DFT (PBEsol) predicts that the CoAsTe(0 0 1) surface (P2₁3) (d_slab = 14.8 Å) has an electron affinity (EA) of 4.6 eV.